r2SCAN, with a whole hole predicts that magnesite (MgCO3) (R-3c) (element: C, hole: whole) has a first inflection point of the C K-edge with a full core hole of 289.1 eV, a C K-edge first-peak energy with a full core hole of 289.5 eV, a full-core-hole (FCH) C 1s photoabsorption cross section at the lowest-energy peak of 9.800 Mb and a photon energy of the most intense C 1s NEXAFS resonance with a full core hole of 289.5 eV.